GGA-PBEsol predicts that Au$_3$Cu in #221 has a bulk modulus of 173 GPa.
PET-OMAD-S (machine-learned potential) predicts that Al$_2$CdPt in #164 has a bulk modulus of 58 GPa.
PET-OMat-S (machine-learned potential) gives Al$_3$CuNiRh in #99 a bulk modulus of 150 GPa.
MACE-MPA-0 (machine-learned potential) predicts that NiPdSn$_8$ in #21 has a bulk modulus of 56 GPa.
DFT-LDA gives GeTi in #225 (at the lattice parameters of ZrGe) a bulk modulus of 60 GPa.
MACE-MPA-0 (machine-learned potential) predicts that ScYAl2O6 in P4/mmm has a bulk modulus of 203 GPa.
r2SCAN+rVV10 gives AlInN$_4$Sc$_2$ in #65 a bulk modulus of 216 GPa.
PET-OMat-S (machine-learned potential) gives NiSi$_4$Ti in #166 a bulk modulus of 121 GPa.